Relaxed structures from a DFT study of these cases:
- C on O's site with added H near the interface of amorphous SiO2 on amorphous InGaZnO4 (model 2)
- C on O's site near the interface of amorphous SiO2 on amorphous InGaZnO4 (model 2)

They can include metastable forms and reference structures, such as a clean host or a free molecule. Learned potentials proposed many of the starting structures, and made any amorphous part.

A periodic cell (CGa20HIn20O149Si35Zn20, charge +5), relaxed in r2SCAN:
246
Lattice="11 0 0 0 11 0 0 0 26.7144" pbc="T T T"
O 3.597 9.007 0.047
Zn 8.775 1.349 0.078
O 4.542 3.194 0.096
O 1.175 6.998 0.118
In 10.748 9.101 0.228
O 6.78 1.481 0.313
Zn 10.791 3.431 0.531
O 7.056 3.987 0.709
O 6.576 6.91 0.736
O 6.503 9.52 0.673
Ga 2.58 10.368 0.784
O 9.407 10.651 0.8
Zn 5.661 0.193 1.164
Zn 2.799 7.622 1.166
O 3.807 0.446 1.532
Zn 2.834 2.16 1.591
Zn 0.083 6.073 1.556
O 9.477 2.498 1.702
O 3.865 6.173 1.674
O 1.387 9.232 1.682
O 1.002 4.298 1.903
O 9.139 5.564 1.887
O 9.69 8.15 1.962
In 8.079 9.595 2.12
Zn 10.297 0.719 2.193
O 1.127 1.342 2.434
In 5.636 6.667 2.589
In 8.135 3.742 2.756
O 3.417 3.174 3.097
In 2.795 5.151 3.07
Ga 8.796 6.934 3.115
O 1.125 6.761 3.205
O 3.505 8.669 3.229
O 6.284 10.651 3.177
O 7.222 7.986 3.338
O 6.753 2.364 3.535
Ga 1.61 8.575 3.465
O 8.964 10.929 3.48
In 0.446 3.101 3.561
O 6.866 5.266 3.563
Ga 4.644 10.017 3.735
Zn 4.914 2.42 3.953
Zn 1.939 0.638 4.088
Ga 7.431 0.861 4.319
O 9.718 3.918 4.282
O 3.848 0.571 4.396
O 4.459 6.203 4.473
O 0.961 9.922 4.545
O 9.432 6.873 4.864
O 1.856 4.55 4.957
O 0.654 1.728 5.135
Zn 10.166 10.975 5.089
Ga 6.051 5.21 5.242
In 0.415 6.148 5.19
Zn 6.995 8.573 5.238
O 5.018 9.112 5.416
O 8.797 1.31 5.544
Ga 3.803 7.619 5.523
O 1.902 7.745 5.567
O 4.969 3.716 5.768
O 6.29 0.931 6.06
Ga 3.123 3.784 6.115
O 6.739 6.801 6.112
O 8.426 9.52 6.141
In 9.441 3.134 6.278
O 7.6 4.391 6.279
In 4.377 0.251 6.442
Ga 8.559 6.035 6.361
Ga 1.247 9.401 6.444
O 2.913 1.984 6.644
O 10.306 5.194 6.721
O 0.081 10.829 6.87
Ga 1.057 1.401 7.012
Zn 7.968 0.285 7.122
Zn 6.473 2.832 7.065
O 4.002 6.881 7.237
O 2.884 9.939 7.177
Ga 9.28 8.787 7.589
O 0.112 8.427 7.692
O 0.012 2.771 7.776
O 2.721 4.376 7.846
Zn 5.814 7.344 7.781
O 8.176 2.086 7.903
O 8.663 7.048 7.999
Zn 0.587 4.604 8.106
Ga 2.932 6.149 8.488
O 4.626 0.761 8.596
Zn 3.235 2.282 8.614
O 5.565 8.929 8.846
O 8.448 9.925 8.811
O 1.702 1.077 8.896
O 1.146 6.279 8.953
O 6.252 3.183 9.101
O 6.26 5.987 9.135
In 3.714 9.927 9.13
Ga 0.896 8.048 9.341
Ga 8.051 6.104 9.471
Ga 8.211 2.71 9.63
O 2.798 8.097 9.691
Ga 0.465 2.084 9.792
O 8.869 4.49 9.849
Ga 5.445 4.585 10.032
Zn 9.644 10.779 10.039
O 9.727 1.661 10.151
O 0.99 3.878 10.18
In 5.502 1.503 10.334
O 4.002 3.058 10.308
O 3.675 5.646 10.302
In 7.006 9.086 10.294
O 0.146 9.339 10.513
Zn 10.378 4.688 10.932
O 8.192 7.28 10.931
Ga 2.651 4.104 10.978
Ga 3.856 7.343 11.128
O 3.393 10.544 11.181
O 7.347 2.131 11.271
O 6.01 10.717 11.344
O 10.929 6.61 11.515
O 0.975 1.559 11.575
O 8.586 9.98 11.588
O 6.12 4.838 11.726
O 5.576 7.918 11.698
In 1.455 10.575 11.791
In 9.813 8.403 12.08
O 3.082 8.091 12.607
In 7.526 0.466 12.659
C 0.385 6.1 12.654
In 7.038 6.436 12.654
In 4.598 9.639 12.691
Zn 6.825 3.435 12.806
O 2.545 3.96 12.751
O 0.045 4.91 12.847
O 0.508 9.148 13.321
In 1.062 2.483 13.413
Zn 1.563 7.406 13.56
O 8.89 7.386 13.649
O 6.204 1.87 13.676
O 8.096 4.635 13.714
O 1.494 0.406 13.903
O 9.075 0.517 14.029
H 9.621 1.862 14.114
O 10.048 2.809 14.114
O 4.787 5.846 14.119
O 5.612 10.494 14.219
In 2.99 4.95 14.514
O 6.693 7.338 14.692
Si 0.964 10.083 14.652
Si 5.495 0.99 14.86
Si 9 3.903 14.865
O 3.953 1.458 15.059
Si 8.237 7.791 15.092
O 1.924 3.214 15.16
O 2.143 6.702 15.326
Si 5.299 6.775 15.335
O 8.257 9.373 15.274
O 2.15 9.302 15.401
Si 9.204 10.667 15.416
O 4.376 8.061 15.624
O 8.019 2.935 15.699
O 10.736 10.222 15.651
O 9.822 4.848 15.895
Si 3.12 2.475 15.99
Si 2.822 7.998 16.101
O 4.077 3.817 16.213
O 6.265 1.149 16.274
O 8.659 7.044 16.428
O 8.794 0.551 16.666
O 5.486 5.936 16.694
Si 7.711 1.734 16.754
Si 9.315 5.749 17.184
O 2.551 1.8 17.279
Si 4.811 4.662 17.436
O 2.69 7.943 17.669
O 8.236 4.922 18.04
O 5.906 3.764 18.128
O 7.893 2.268 18.249
O 10.441 6.291 18.186
O 0.435 0.793 18.408
O 3.66 5.039 18.471
Si 1.716 1.775 18.659
Si 7.408 3.722 18.744
O 1.223 3.239 19.122
Si 2.598 8.051 19.295
O 9.774 9.754 19.387
Si 10.691 0.075 19.664
O 2.771 1.178 19.723
Si 10.828 6.622 19.749
O 1.115 7.589 19.704
O 3.007 9.54 19.71
O 3.628 7.072 20.042
Si 3.771 5.474 20.053
O 7.412 3.797 20.336
O 9.741 1.147 20.433
O 0.096 5.198 20.488
Si 1.189 4.002 20.564
O 5.209 5.131 20.625
O 9.699 7.447 20.575
Si 2.501 10.815 20.558
O 0.903 10.682 20.688
Si 9.236 8.989 20.756
O 2.625 4.689 20.857
O 7.649 9.02 21.126
Si 6.418 4.461 21.434
O 0.926 2.874 21.703
Si 9.285 0.617 21.901
O 9.773 10.016 21.96
O 3.198 10.957 21.984
O 7.676 0.53 22.071
O 7.205 5.628 22.194
O 5.827 3.318 22.408
O 5.561 9.898 22.386
Si 7.159 9.996 22.353
O 9.962 1.596 22.989
Si 0.408 2.317 23.122
Si 4.357 10.723 23.056
O 9.425 4.919 23.425
O 8.815 7.385 23.435
Si 8.127 5.911 23.473
O 4.945 1.107 23.642
Si 5.275 2.677 23.758
O 7.757 9.677 23.851
O 1.317 1.256 23.988
O 0.452 3.556 24.162
O 3.864 3.369 24.251
O 3.73 9.854 24.278
O 0.695 6.097 24.385
Si 10.618 4.884 24.48
Si 8.824 8.622 24.469
O 7.303 5.673 24.819
O 2.983 7.33 24.88
O 6.353 2.943 24.952
O 10.269 9.086 24.976
Si 3.95 8.583 25.216
O 5.504 8.144 25.271
Si 1.857 6.333 25.466
Si 1.061 1.281 25.588
Si 3.306 3.516 25.742
O 2.559 4.929 25.941
O 8.128 8.092 25.898
O 10.627 1.84 26.09
O 10.086 4.856 26.051
O 2.234 2.333 26.265
O 1.328 10.836 26.274
Si 6.596 8.199 26.45
Si 6.18 2.938 26.561
In 8.127 5.614 26.648

A periodic cell (CGa20HIn20O149Si35Zn20, charge +5), relaxed in r2SCAN:
246
Lattice="11 0 0 0 11 0 0 0 26.7144" pbc="T T T"
O 3.519 9.251 0.039
Zn 8.843 1.315 0.147
O 4.63 3.19 0.07
O 1.185 6.966 0.16
O 6.828 1.423 0.282
In 10.796 9.09 0.298
Zn 10.729 3.465 0.518
O 7.197 3.898 0.618
O 6.527 6.849 0.695
O 6.587 9.47 0.797
Zn 5.642 0.116 0.933
O 9.483 10.657 0.895
Zn 2.819 7.769 1.11
Ga 2.478 10.585 1.112
Zn 0.151 6.055 1.602
Zn 2.535 2.519 1.658
O 3.851 6.346 1.723
O 9.599 2.488 1.804
O 1.45 9.16 1.786
O 4.056 0.118 1.915
O 1.066 4.138 1.915
O 9.2 5.552 1.874
O 9.731 8.171 1.997
Zn 10.445 0.716 2.277
O 1.421 0.983 2.275
In 8.154 9.67 2.272
In 5.671 6.734 2.606
In 8.132 3.727 2.755
O 3.536 3.298 3.048
Ga 8.847 6.93 3.112
In 2.892 5.275 3.173
O 1.147 6.729 3.256
O 7.283 7.964 3.332
O 6.835 5.242 3.507
O 6.491 10.553 3.505
O 9.102 0.052 3.576
O 6.819 2.333 3.59
Ga 1.623 8.557 3.59
O 3.518 8.695 3.587
Ga 4.66 10.194 3.627
In 0.374 3.197 3.675
Zn 4.96 2.43 3.947
Zn 2.019 0.615 4.168
O 9.625 3.957 4.335
O 3.93 0.678 4.5
Ga 7.507 0.895 4.493
O 4.484 6.259 4.509
O 0.994 9.92 4.661
O 1.804 4.53 4.911
O 9.475 6.906 4.853
O 0.673 1.7 5.039
Ga 6.081 5.259 5.221
Zn 7.038 8.743 5.216
Zn 10.182 10.949 5.232
In 0.43 6.201 5.261
Ga 3.865 7.782 5.503
O 5.112 9.242 5.522
O 4.973 3.756 5.712
O 1.896 7.726 5.675
O 8.838 1.337 5.784
Ga 3.135 3.78 6.031
O 6.792 6.899 6.031
O 8.558 9.586 6.14
O 6.352 1.058 6.237
O 7.559 4.485 6.289
In 9.335 3.256 6.361
Ga 8.549 6.159 6.376
In 4.492 0.17 6.486
O 2.913 2.002 6.602
Ga 1.302 9.393 6.596
O 10.269 5.284 6.759
O 0.184 10.881 6.974
Ga 1.087 1.486 7.063
Zn 6.329 2.948 7.169
O 4.079 7.05 7.264
O 2.954 9.91 7.252
Zn 7.968 0.485 7.357
Ga 9.398 8.915 7.615
O 10.966 2.828 7.674
O 2.688 4.506 7.662
Zn 5.952 7.298 7.77
Zn 0.692 4.569 7.943
O 0.194 8.499 7.932
O 8.715 7.206 8.018
O 8.003 2.429 8.178
Ga 2.982 6.201 8.431
Zn 3.475 2.294 8.484
O 4.742 0.594 8.65
O 6.655 5.761 8.821
O 8.613 10.173 8.812
O 1.861 1.294 8.917
O 5.201 3.151 8.957
O 1.161 6.205 8.979
O 5.76 8.8 8.953
In 3.882 9.726 9.132
Ga 8.299 6.158 9.513
Ga 0.888 7.968 9.646
Ga 8.594 2.868 9.838
Ga 5.604 4.713 9.836
O 2.828 7.991 9.805
O 9.294 4.662 10.007
O 3.933 5.603 10.041
Ga 0.796 2.115 10.117
Zn 9.973 10.834 10.057
O 9.995 1.753 10.301
O 1.47 3.833 10.264
In 7.243 9.264 10.253
In 5.267 1.42 10.534
Zn 0.13 5.254 10.563
O 0.37 9.559 10.596
O 8.181 7.399 10.931
O 7.338 2.248 11.146
Ga 3.042 4.217 11.106
O 3.726 10.725 11.097
Ga 3.702 7.164 11.34
O 0.259 7.023 11.379
O 6.408 4.884 11.461
O 6.268 10.717 11.473
O 8.831 10.091 11.611
O 4.299 3.018 11.654
O 1.177 1.386 11.777
O 5.413 7.761 11.866
In 1.83 10.394 11.86
In 9.818 8.354 12.139
O 2.74 5.682 12.298
In 7.843 0.702 12.545
O 2.892 8.525 12.511
O 0.349 4.242 12.565
Zn 6.258 3.42 12.687
In 6.928 6.454 12.664
In 4.786 9.632 12.667
Zn 1.478 7.254 13.1
C 10.394 4.491 13.281
H 9.905 5.472 13.337
In 0.46 1.828 13.622
O 6.315 1.735 13.685
O 8.761 7.264 13.662
O 0.28 8.734 13.654
O 1.495 0.019 13.946
O 7.553 4.689 13.891
O 9.485 0.758 14.002
O 9.912 3.537 14.03
O 4.954 5.684 14.088
In 3.032 4.939 14.259
O 5.469 10.373 14.397
O 1.974 3.095 14.566
O 6.597 7.489 14.793
Si 0.884 9.761 14.773
Si 5.491 0.903 14.866
O 8.361 9.511 14.876
O 3.975 1.472 15.002
Si 8.543 4.109 14.992
O 1.944 6.549 15.011
Si 8.161 7.915 15.053
Si 5.295 6.677 15.328
Si 9.296 10.763 15.328
O 4.179 7.8 15.528
Si 2.973 2.467 15.738
O 8.018 2.801 15.667
O 2.019 9.114 15.663
O 10.743 10.263 15.775
O 9.397 5.065 15.956
Si 2.64 7.687 16.011
O 3.821 3.849 16.127
O 6.183 1.136 16.319
O 8.549 7.358 16.512
O 8.678 0.468 16.606
O 5.437 5.821 16.683
Si 7.64 1.673 16.772
O 2.109 1.908 16.929
Si 9.007 5.971 17.277
Si 4.683 4.562 17.377
O 2.556 7.417 17.573
O 5.78 3.594 17.999
O 7.896 5.091 18.05
O 7.916 2.332 18.201
O 0.276 0.76 18.332
O 10.199 6.302 18.276
Si 1.587 1.719 18.464
O 3.614 4.912 18.493
Si 7.258 3.731 18.686
O 1.199 3.145 19.11
Si 2.508 7.867 19.148
O 2.771 1.018 19.319
O 2.916 9.405 19.356
O 9.745 9.683 19.434
Si 10.658 0.02 19.642
O 1.035 7.508 19.665
Si 10.753 6.552 19.802
O 3.542 6.994 20.011
Si 3.736 5.404 20.055
O 7.303 3.751 20.275
Si 2.538 10.7 20.258
O 9.756 1.093 20.465
O 0.075 5.102 20.463
Si 1.175 3.906 20.551
O 5.19 5.156 20.633
O 0.955 10.637 20.554
O 9.707 7.39 20.71
Si 9.263 8.943 20.835
O 2.607 4.596 20.861
O 7.684 8.983 21.208
Si 6.398 4.457 21.421
O 3.324 10.825 21.649
O 0.943 2.787 21.705
Si 9.327 0.576 21.944
O 9.84 9.985 22.003
O 7.717 0.495 22.122
O 7.267 5.58 22.155
O 5.795 3.323 22.387
O 5.602 9.842 22.427
Si 7.19 9.969 22.42
Si 4.314 10.667 22.907
O 10.005 1.554 23.03
Si 0.45 2.277 23.152
O 9.506 4.935 23.387
O 4.819 1.093 23.476
Si 8.169 5.875 23.453
O 8.819 7.368 23.465
Si 5.238 2.627 23.704
O 7.801 9.671 23.915
O 1.362 1.233 24.041
O 3.631 9.834 24.128
O 0.501 3.543 24.158
O 3.865 3.351 24.252
O 0.783 6.08 24.398
Si 10.682 4.886 24.463
Si 8.843 8.585 24.522
O 7.338 5.583 24.784
O 6.351 2.801 24.884
O 3.021 7.374 25.006
O 10.282 9.036 25.052
O 5.476 8.326 25.348
Si 3.898 8.723 25.255
Si 1.908 6.33 25.517
Si 1.096 1.268 25.644
Si 3.367 3.511 25.76
O 8.112 8.028 25.919
O 2.624 4.924 25.984
O 10.114 4.869 26.021
O 10.656 1.852 26.107
O 2.288 2.333 26.314
O 1.357 10.852 26.378
Si 6.247 2.886 26.498
Si 6.593 8.199 26.498
In 8.149 5.636 26.628

A periodic cell (CGa20HIn20O149Si35Zn20, charge +7), relaxed in r2SCAN:
246
Lattice="11 0 0 0 11 0 0 0 26.7144" pbc="T T T"
O 3.604 9.061 0.015
Zn 8.79 1.328 0.051
O 4.551 3.23 0.054
O 1.118 7.064 0.058
O 6.8 1.516 0.248
In 10.818 9.122 0.179
Zn 10.723 3.511 0.463
O 7.066 4.039 0.59
O 6.546 9.573 0.622
O 6.488 6.948 0.71
Ga 2.629 10.421 0.777
O 9.464 10.65 0.821
Zn 5.652 0.228 1.103
Zn 2.729 7.671 1.086
O 3.804 0.536 1.548
Zn 0.022 6.185 1.54
Zn 2.764 2.23 1.595
O 9.541 2.5 1.749
O 3.793 6.304 1.733
O 1.478 9.257 1.72
O 9.06 5.627 1.809
O 0.887 4.374 1.886
O 9.778 8.143 1.996
In 8.134 9.519 2.059
Zn 10.41 0.697 2.178
In 8.013 3.808 2.536
In 5.617 6.661 2.594
O 1.133 1.457 2.705
In 2.64 5.229 3.018
O 3.361 3.275 3.067
Ga 8.868 6.91 3.15
O 6.336 10.571 3.099
O 6.721 2.292 3.203
O 1.046 6.826 3.245
O 7.287 7.934 3.342
In 0.162 3.2 3.51
Ga 1.595 8.628 3.539
O 9.073 10.938 3.473
O 6.698 5.17 3.551
O 3.501 8.731 3.573
Zn 4.952 2.552 3.749
Ga 7.487 0.83 3.917
Ga 4.77 10.019 3.918
O 9.394 4.027 4.146
Zn 2.099 0.738 4.212
O 4.088 0.67 4.457
O 4.395 6.201 4.542
O 0.976 10.09 4.577
O 1.652 4.535 4.868
O 9.414 6.808 4.951
Ga 5.905 5.147 5.237
Zn 7.082 8.486 5.264
Zn 9.894 10.91 5.276
O 10.817 2.019 5.377
In 0.402 6.189 5.356
O 4.861 3.536 5.549
Ga 3.816 7.742 5.491
O 5.224 9.112 5.499
O 8.018 1.192 5.619
O 1.847 7.785 5.557
Ga 3.036 3.721 5.817
In 9.064 3.042 5.967
O 2.439 1.925 6.102
O 8.523 9.515 6.127
O 6.734 6.735 6.171
O 7.352 4.306 6.351
Ga 8.477 5.915 6.402
Ga 1.231 9.475 6.4
In 4.231 0.661 6.544
O 10.149 4.904 6.729
Ga 0.767 1.594 6.902
O 2.954 9.957 6.912
O 0.077 10.915 6.979
O 3.962 7.053 7.261
Zn 7.843 0.26 7.38
Zn 6.601 2.865 7.481
O 0.113 8.388 7.549
O 3.114 4.278 7.585
Ga 9.278 8.684 7.562
O 5.988 0.947 7.662
Zn 5.785 7.117 7.902
O 8.539 2.209 7.972
O 8.766 6.943 8.018
Ga 3.033 5.939 8.364
Zn 10.89 4.558 8.508
O 3.563 1.046 8.568
O 0.788 2.61 8.574
O 1.2 6.004 8.645
Zn 2.817 2.802 8.713
O 8.48 9.829 8.813
In 3.507 9.924 8.904
O 6.501 5.72 9.113
Ga 0.841 7.722 9.132
O 5.305 8.641 9.276
O 6.412 3.034 9.522
Ga 8.258 5.989 9.542
O 2.543 8.287 9.686
Ga 8.425 2.708 9.763
O 9.314 4.452 9.809
In 5.199 1.302 9.916
O 3.988 5.922 10.012
Zn 9.991 10.288 10.039
O 0.948 10.87 9.979
Ga 0.454 1.612 10.168
Ga 5.423 4.6 10.188
O 3.924 3.173 10.348
O 9.655 1.313 10.389
In 7.195 9.079 10.386
O 10.954 8.478 10.513
Ga 4.255 7.649 10.663
O 3.748 10.795 10.931
O 8.234 7.09 11.018
O 6.463 0.048 11.065
O 1.396 4.784 11.197
In 1.771 9.766 11.515
O 1.273 2.241 11.721
O 8.122 2.813 11.67
Ga 2.671 3.442 11.661
O 8.809 9.805 11.675
O 5.833 8.095 11.794
Zn 9.415 4.262 12.04
O 5.888 4.893 11.977
O 10.65 5.883 11.968
C 0.879 5.514 12.108
In 9.891 8 12.232
O 3.323 8.461 12.184
In 8.144 0.754 12.287
In 4.939 9.983 12.452
H 4.436 4.495 12.742
In 6.937 6.553 12.783
Zn 6.712 3.424 12.969
O 3.687 3.935 13.084
O 1.536 5.866 13.144
O 0.711 8.655 13.223
O 1.516 0.019 13.489
O 6.425 1.636 13.511
In 0.448 1.846 13.684
O 8.051 4.802 13.658
Zn 2.648 7.503 13.699
O 9.618 0.622 13.849
O 10.271 3.579 13.766
O 8.713 7.398 13.793
O 4.328 6.38 14.189
O 5.632 10.312 14.278
Si 1.086 9.741 14.413
Si 5.712 0.845 14.783
O 1.943 2.863 14.788
Si 9.101 4.152 14.793
In 2.724 4.905 14.757
O 6.525 7.534 14.845
O 4.168 1.327 15.023
O 8.322 9.584 15.127
Si 8.094 7.988 15.184
O 2.358 9.127 15.211
Si 9.464 10.716 15.241
O 8.255 2.96 15.459
Si 5.165 6.893 15.499
O 10.912 10.028 15.456
O 2.1 6.657 15.653
Si 3.115 2.252 15.787
O 9.71 5.127 15.919
O 6.576 1.111 16.125
O 3.924 3.678 16.107
O 5.553 5.626 16.41
Si 2.707 7.984 16.39
O 4.334 7.961 16.355
O 9.164 0.697 16.451
Si 7.987 1.795 16.573
O 8.524 7.308 16.559
O 2.396 1.662 17.055
Si 9.167 5.958 17.245
Si 4.817 4.473 17.28
O 2.182 8.334 17.829
O 8.126 2.387 18.048
O 5.908 3.552 17.954
O 8.064 5.059 18.003
O 3.698 4.956 18.296
O 10.316 6.396 18.269
O 0.383 0.682 18.368
Si 1.687 1.651 18.523
Si 7.397 3.712 18.622
O 1.224 3.117 19.033
Si 2.446 8.073 19.431
O 2.803 1.038 19.514
O 9.813 9.666 19.453
Si 10.662 0.044 19.677
Si 10.739 6.565 19.85
O 3.612 7.026 19.752
Si 3.756 5.438 19.868
O 1.065 7.47 19.974
O 2.961 9.437 20.072
O 7.338 3.717 20.216
O 9.653 1.096 20.397
O 0.006 5.061 20.42
Si 1.171 3.926 20.455
O 5.184 5.117 20.487
Si 2.483 10.872 20.601
O 2.585 4.686 20.667
O 9.618 7.384 20.694
O 0.88 10.82 20.746
Si 9.209 8.951 20.821
O 7.613 9.038 21.154
Si 6.378 4.439 21.316
O 0.986 2.837 21.655
Si 9.262 0.607 21.899
O 3.201 0.221 21.986
O 9.747 10.005 22.005
O 7.658 0.546 22.119
O 7.203 5.595 22.065
O 5.756 3.34 22.329
O 5.508 9.958 22.377
Si 7.11 10.02 22.367
O 9.983 1.599 22.947
Si 4.325 10.814 23.045
Si 0.427 2.315 23.072
O 9.402 4.938 23.346
Si 8.087 5.912 23.366
O 8.777 7.392 23.401
O 4.952 1.146 23.706
Si 5.247 2.727 23.707
O 7.689 9.668 23.874
O 1.319 1.276 24
O 0.432 3.568 24.108
O 3.834 3.416 24.225
O 3.659 9.904 24.229
O 0.68 6.11 24.33
Si 10.592 4.899 24.4
Si 8.783 8.618 24.443
O 7.235 5.68 24.701
O 6.349 3.009 24.875
O 2.952 7.379 24.867
O 10.22 9.098 24.968
O 5.477 8.209 25.224
Si 3.922 8.64 25.162
Si 1.826 6.364 25.414
Si 1.047 1.33 25.587
Si 3.297 3.564 25.721
O 2.54 4.978 25.941
O 8.096 8.047 25.885
O 10.038 4.896 25.972
O 10.604 1.872 26.087
O 2.21 2.389 26.283
O 1.305 10.9 26.339
Si 6.551 8.233 26.417
Si 6.18 2.965 26.471
In 8.085 5.715 26.516

A periodic cell (CGa20HIn20O149Si35Zn20, charge +7), relaxed in r2SCAN:
246
Lattice="11 0 0 0 11 0 0 0 26.7144" pbc="T T T"
O 4.596 3.19 0.02
O 3.639 9.019 0.047
Zn 8.804 1.279 0.062
O 1.136 7.019 0.055
O 6.822 1.452 0.235
In 10.844 9.095 0.2
Zn 10.72 3.478 0.475
O 7.111 3.965 0.538
O 6.567 9.539 0.633
O 6.508 6.913 0.718
Ga 2.663 10.38 0.805
O 9.481 10.61 0.839
Zn 5.67 0.196 1.136
Zn 2.721 7.637 1.095
Zn 0.009 6.157 1.526
O 3.821 0.515 1.565
Zn 2.764 2.205 1.601
O 3.797 6.286 1.747
O 1.495 9.217 1.733
O 9.543 2.475 1.778
O 9.041 5.595 1.817
O 0.876 4.356 1.883
O 9.787 8.106 2.008
In 8.142 9.484 2.073
Zn 10.413 0.667 2.193
In 7.992 3.778 2.531
In 5.616 6.638 2.599
O 1.131 1.443 2.703
In 2.623 5.211 3.012
O 3.364 3.27 3.054
O 6.322 10.529 3.116
O 6.703 2.252 3.181
O 1.032 6.804 3.245
Ga 8.866 6.877 3.156
O 7.282 7.895 3.347
In 0.125 3.184 3.5
O 6.639 5.109 3.547
O 9.054 10.914 3.477
Ga 1.565 8.604 3.557
O 3.471 8.709 3.636
Zn 4.945 2.546 3.743
Ga 7.465 0.801 3.923
Ga 4.758 9.997 3.961
Zn 2.084 0.705 4.207
O 9.364 4.038 4.15
O 4.076 0.663 4.447
O 4.348 6.161 4.575
O 0.947 10.071 4.572
O 1.611 4.518 4.84
O 9.384 6.804 4.963
Ga 5.876 5.121 5.247
O 10.772 2.021 5.35
In 0.364 6.162 5.337
Zn 7.078 8.459 5.272
Zn 9.867 10.887 5.274
Ga 3.779 7.733 5.489
O 5.227 9.068 5.512
O 7.986 1.181 5.622
O 4.827 3.499 5.576
O 1.778 7.767 5.593
Ga 2.999 3.745 5.802
In 9.03 3.036 5.969
O 2.399 1.948 6.064
O 8.505 9.5 6.14
O 6.703 6.709 6.172
O 7.323 4.292 6.357
Ga 8.448 5.909 6.419
Ga 1.199 9.473 6.421
In 4.195 0.763 6.527
O 10.124 4.91 6.744
O 2.945 9.99 6.83
Ga 0.735 1.605 6.865
O 0.045 10.925 6.935
O 3.903 7.102 7.28
Zn 7.806 0.262 7.388
Zn 6.564 2.867 7.503
O 3.007 4.333 7.56
Ga 9.248 8.691 7.593
O 5.947 0.935 7.672
O 0.088 8.442 7.661
Zn 5.744 7.099 7.895
O 8.497 2.215 7.981
O 8.724 6.949 8.031
Ga 2.961 5.982 8.372
O 0.741 2.648 8.505
Zn 10.852 4.603 8.535
O 3.508 1.065 8.551
Zn 2.774 2.837 8.693
O 1.149 6.055 8.794
O 8.444 9.843 8.833
In 3.639 9.881 8.761
O 6.438 5.719 9.122
Ga 0.811 7.794 9.243
O 5.316 8.625 9.239
O 6.349 3.049 9.519
Ga 8.183 6.016 9.559
O 2.552 8.374 9.661
Ga 8.364 2.729 9.771
O 9.248 4.488 9.818
O 0.824 10.866 9.779
In 5.127 1.335 9.933
O 3.921 5.964 10.009
Ga 0.405 1.617 10.051
Zn 9.919 10.331 10.079
Ga 5.335 4.619 10.213
O 3.857 3.223 10.324
O 9.626 1.375 10.412
In 7.116 9.121 10.396
Ga 4.141 7.678 10.7
O 0.057 8.529 10.739
O 3.766 10.768 10.854
O 8.178 7.144 11.023
O 6.394 0.077 11.084
O 1.002 4.429 11.144
In 1.808 9.929 11.33
O 1.384 1.997 11.591
O 8.04 2.835 11.661
Ga 2.593 3.43 11.659
O 8.738 9.851 11.674
O 5.714 8.137 11.781
C 0.844 5.492 11.855
Zn 9.409 4.277 11.978
O 5.813 4.93 11.976
O 10.65 5.926 12.054
O 3.175 8.519 12.245
In 8.024 0.798 12.305
O 1.884 6.024 12.348
In 9.747 8.059 12.312
In 4.832 9.977 12.501
In 6.847 6.563 12.775
Zn 6.647 3.491 12.936
O 3.396 3.61 13.22
O 1.435 10.868 13.248
In 0.41 1.744 13.446
O 6.314 1.719 13.51
Zn 1.961 7.565 13.465
O 8.146 4.846 13.586
O 10.282 3.485 13.669
O 0.3 8.576 13.701
O 9.538 0.715 13.803
O 8.391 7.529 13.825
In 3.739 5.227 14.279
O 5.38 6.511 14.344
O 5.595 10.395 14.285
Si 1.008 9.842 14.458
Si 9.129 4.088 14.697
Si 5.621 0.931 14.784
O 1.647 2.626 15.037
O 4.066 1.412 15.05
O 2.556 6.72 15.131
O 2.277 9.272 15.238
O 8.724 9.605 15.208
O 8.122 3.001 15.329
Si 9.557 10.95 15.275
Si 8.389 8.052 15.385
O 0.138 10.691 15.496
H 1.014 3.068 15.629
Si 3.11 2.386 15.869
O 9.883 4.855 15.905
Si 5.507 7.2 15.856
O 3.879 3.868 16.027
O 6.931 7.849 16.001
O 6.469 1.206 16.137
Si 2.852 8.03 16.126
O 4.426 8.343 16.118
O 9.359 7.278 16.387
O 9.078 0.859 16.469
Si 7.877 1.921 16.531
O 5.122 5.979 16.82
Si 9.442 5.845 17.164
O 2.591 1.958 17.286
Si 4.626 4.566 17.386
O 2.238 7.872 17.571
O 5.894 3.734 17.835
O 8.065 5.239 17.791
O 8.087 2.579 17.967
O 10.504 6.037 18.335
O 0.463 0.789 18.381
Si 7.378 3.928 18.497
O 3.53 4.672 18.517
Si 1.748 1.767 18.666
O 1.212 3.19 19.209
Si 2.458 7.961 19.2
O 9.78 9.722 19.36
Si 10.698 0.054 19.627
O 2.938 9.439 19.584
O 2.818 1.087 19.659
O 3.6 6.957 19.703
Si 10.8 6.503 19.878
O 1.082 7.479 19.863
Si 3.705 5.384 19.994
O 7.354 3.921 20.093
O 9.745 1.111 20.418
Si 2.501 10.716 20.472
O 5.168 5.168 20.562
O 9.638 7.392 20.573
O 0.905 10.646 20.643
Si 1.181 3.948 20.651
O 0.045 5.106 20.675
Si 9.23 8.955 20.727
O 2.588 4.709 20.924
O 7.645 9 21.111
Si 6.417 4.493 21.296
O 1 2.786 21.766
Si 9.302 0.567 21.886
O 9.783 9.966 21.939
O 3.192 10.792 21.904
O 7.693 0.494 22.081
O 7.255 5.621 22.067
O 5.849 3.343 22.29
Si 7.17 9.962 22.35
O 5.575 9.85 22.415
O 9.986 1.519 22.997
Si 4.344 10.696 22.995
Si 0.419 2.248 23.156
O 9.418 4.872 23.379
Si 8.124 5.877 23.385
O 8.853 7.336 23.429
O 4.877 1.138 23.471
Si 5.264 2.687 23.624
O 7.771 9.629 23.852
O 1.335 1.209 24.045
O 3.873 3.388 24.197
O 0.419 3.496 24.197
O 0.715 6.049 24.328
O 3.731 9.906 24.289
Si 10.609 4.859 24.433
Si 8.837 8.575 24.454
O 7.246 5.639 24.701
O 6.361 2.871 24.823
O 2.968 7.367 24.873
O 10.267 9.06 24.987
O 5.505 8.165 25.237
Si 3.954 8.612 25.19
Si 1.858 6.327 25.413
Si 1.081 1.288 25.632
Si 3.34 3.528 25.698
O 2.59 4.946 25.928
O 8.123 8.016 25.89
O 10.057 4.892 26.004
O 10.636 1.819 26.142
O 2.251 2.358 26.286
Si 6.212 2.894 26.424
Si 6.579 8.2 26.427
O 1.337 10.859 26.376
In 8.09 5.681 26.519
